First-principles data

[PET-OMAD-S (machine-learned potential)] TaVN2 [P-6]: volume per atom = 10.3 Å³/atom
[PBE+D3(BJ)] trigonal HfTi4Se10 [P-3m1, trigonal], (0001) biaxial strain, ε = +1.6%: volume per atom = 21.7 Å³/atom